First-principles data

Crystal & Symmetry & Method & Site-resolved magnetic moment (Zr) [Bohr magnetons] \\
\hline
MgZr4 & I4/m & DFT (r2SCAN) & 0.06 \\